First-principles data

formula; space group; method; remark; formation energy referenced to the I-42d phases of AgGaS2 and AgAlS2 [meV atom⁻¹]
Ag4Al3GaS8; C2; sX-LDA; doubtful: it includes the strain energy of another functional's geometry; 0.332